DFT results

When Cs$_{2}$LiBiCl$_{6}$ (space group Fm-3m) is calculated with r2SCAN0, the calculated widest gap near the Fermi level is 5.687 eV and the calculated gap between filled and empty levels is 5.687 eV.
We ran DFT-PBEsol on the (110) surface of HfZr4C4N (space group I4/mmm) (9.3 Å film) and found that its density of states within about 0.2 eV of the Fermi level is 0.166 states/eV per atom.
When a HfTa$_{2}$Al$_{2}$(101) slab (space group P4/mbm) (t$_{film}$ = 10.8 Å) is calculated with DFT-PBEsol, the work function is 3.93 eV.
When MnNi$_{14}$Sn (space group P4/mmm) is calculated with PBEsol+DMFT, the largest lasting moment of a d shell in the paramagnet is 3.569 μB and the largest instantaneous moment of a d shell is 3.731 μB.
When a (001) film of LiInF3 (about 13 Å thick (on the ordered crystal's own axes)) is calculated with WC, the calculated band gap is 0.00 eV.
We ran DFT-PBEsol on a Nb$_{5}$Au(100) slab (space group Cmmm) (t$_{film}$ = 6.9 Å) and found that its work function is 4.58 eV.
When Hf$_{3}$Zr$_{4}$N$_{7}$ (space group R3) is calculated with DFT-PBEsol, the density of states within about 0.4 eV of the Fermi level is 0.327 states/eV per atom.
We ran HSE06+D3(BJ) on Pt$_{5}$Se$_{6}$Te$_{4}$ (space group P-3m1) and found that its density of states within about 0.4 eV of the Fermi level is 0.268 states/eV per atom.
When Pb at the Sb position in LaAuSb (space group P6$_{3}$/mmc) (1 of 12 replaced) is calculated with DFT-r2SCAN (remark: doubtful), the substitution energy is 1.02 eV.
We ran HSE06+D3(BJ) on a neutral vacant Ba site in BaPb$_{2}$I$_{6}$ (space group R-3m) (36-atom host supercell, chemical potentials taken from the elemental phases) (remark: doubtful: it includes the strain energy of another functional's geometry) and found that its formation energy is 8.74 eV.
When a Sr$_{3}$Cu$_{2}$O$_{5}$(010) slab (space group Immm) (t$_{film}$ = 3.9 Å) is calculated with DFT-PBEsol, the electron affinity is 3.65 eV.
We ran DFT-HSE06 on N substituting for O (3-fold site) in SrTi2Nb2O6 (space group Cmmm) (1 in 18) and found that its calculated gap between filled and empty levels is 0.000 eV.
We ran SevenNet-0 (machine-learned potential) on Co$_{5}$Al (space group P-62m) and found that its shear modulus (Hill average) is 66.58 GPa, its Young's modulus (Hill average) is 178.7 GPa, its elastic constant C11 is 273.8 GPa, its elastic constant C12 is 165.3 GPa, its elastic constant C13 is 121.4 GPa and its elastic constant C33 is 333.0 GPa.
When Ca$_{2}$TaPt$_{3}$Si$_{4}$ (space group P-4m2) is calculated with DFT-PBEsol, the density of states within about 0.4 eV of the Fermi level is 0.405 states/eV per atom.
We ran WC on As at the O position in a sheet of germanium(II) oxide (GeO) (x_As = 25%) (remark: doubtful) and found that its work function is 3.99 eV.
We ran DFT-r2SCAN on neutral antisite Rh on the Zr sublattice in Zr$_{3}$IrRhAuZn$_{3}$ (space group P3) (27-atom host supercell, chemical potentials taken from the elemental phases) and found that its formation energy is 1.70 eV.
We ran optB86b-vdW on neutral antisite Sb on the Bi sublattice (site 1 of 3) in Bi$_{5}$Sb$_{7}$ (space group Cm) (36-atom host supercell, Bi-rich regime) (remark: doubtful: it includes the strain energy of another functional's geometry) and found that its formation energy is -0.02 eV.
We ran DFT-r2SCAN on YSc3Al4O12 (space group Pm) and found that its hole mass (harmonic mean over directions) is 1.117 m_e, its shear modulus (Hill average) is 127.8 GPa, its Young's modulus (Hill average) is 322.2 GPa, its energy of mixing from ScAlO3 and YAlO3 in the Pnma structure is 13.20 meV/atom, its Poisson's ratio (Hill average) is 0.260 and its longitudinal speed of sound in a polycrystal is 9.297 km/s.
We ran MACE-MPA-0 (machine-learned potential) on Zr$_{2}$Pt$_{2}$S$_{3}$Se$_{5}$ (space group Pm) (remark: doubtful: it includes the strain energy of another functional's geometry) and found that its formation energy is -0.85 eV/atom.
When a TiWN$_{2}$(11-20) slab (space group P3m1) (t$_{film}$ = 7.6 Å) is calculated with vdW-DF3-opt2, the work function is 4.03 eV.
When the (110) facet of tetragonal Ti2Ni2AlBi (space group I-42d, no. 122) (film thickness 10.3 Å) is calculated with DFT (LDA), the work function is 4.27 eV.
We ran DFT-PBEsol on neutral antisite Pd on the As sublattice in BaLaPd$_{2}$As$_{2}$ (space group P-3m1) (simulation box of 24 atoms) and found that its density of states within about 0.4 eV of the Fermi level is 0.437 states/eV per atom.
When CrPt$_{7}$ (space group Fm-3m) is calculated with DFT-PBEsol, the formation energy is -0.10 eV/atom.
When HfZrSe$_{3}$Te (space group C2/m) is calculated with HSE06+D3, the mean spacing of the layers is 6.547 Å.
When Sb at the Hf position in HfNi$_{2}$Si$_{2}$ (space group I4/mmm) (1 of 5 replaced) is calculated with r2SCAN+rVV10+SOC, the density of states within about 0.4 eV of the Fermi level is 0.496 states/eV per atom.
We ran DFT-PBEsol on SnGe$_{7}$C$_{2}$ (space group I-4m2) and found that its formation energy is 0.53 eV/atom.
We ran r2SCAN+SOC on a neutral vacant Ge site (next to 3 C and 1 Si) in GeSi$_{3}$C (space group Cm) (simulation box of 40 atoms) and found that its density of states within about 0.4 eV of the Fermi level is 0.161 states/eV per atom.
When the (10-10) surface of Y3PtIn5 (space group P-62m) (6.4 Å film) is calculated with DFT (LDA) (remark: doubtful), the density of states within about 0.2 eV of the Fermi level is 0.957 states/eV per atom.
When HfZr$_{2}$S$_{3}$Te$_{3}$ (space group P1) is calculated with r2SCAN-L, the density of states within about 0.2 eV of the Fermi level is 0.114 states/eV per atom.
When the (001) surface of selenium (Se) (space group Cmcm) (t$_{film}$ = 11.3 Å) is calculated with DFT-HSE06 (remark: doubtful: it includes the strain energy of another functional's geometry), the surface energy is -0.44 J/m2. In the lab, Se (P3121) shows a mean surface energy of 0.291 J/m² (sessile drop).
When CdHg$_{2}$S$_{3}$ (space group Cmc2$_{1}$) is calculated with DFT-r2SCAN, the calculated widest gap near the Fermi level is 0.428 eV and the calculated gap between filled and empty levels is 0.428 eV.
When a Ta$_{2}$PtPd$_{4}$(100) slab (space group C2/m) (t$_{film}$ = 13.3 Å) is calculated with DFT-PBEsol, the calculated band gap is 0.00 eV.